compound	symmetry	case	theory	remark	result
MgNiSiO4	Imma	(001) surface	r2SCAN+U	-	ionization potential 6.77 eV
lanthanum gold germanide LaAu3Ge2	C2/m, #12	-	DFT (r2SCAN)	-	bulk modulus 93 GPa
iron cobalt germanide Fe4CoGe2	R-3m, #166	(0001)-oriented surface	DFT (r2SCAN)	on (0001), nearest to Co	barrier to splitting adsorbed NH3 in r2SCAN 1.49 eV; barrier to splitting gaseous NH3 in r2SCAN 0.57 eV; energy of NH3's fragments side by side in r2SCAN 0.25 eV; transition-state energy for splitting NH3 in r2SCAN 0.569 eV
Nb2Ni3Ga intermetallic	P63/mmc, #194	(0001)-oriented surface	the study of adsorption in the RPA (on RPBE's orbitals and structures)	-	energy of CO on one atom less that at its best other site, in the RPA 0.23 eV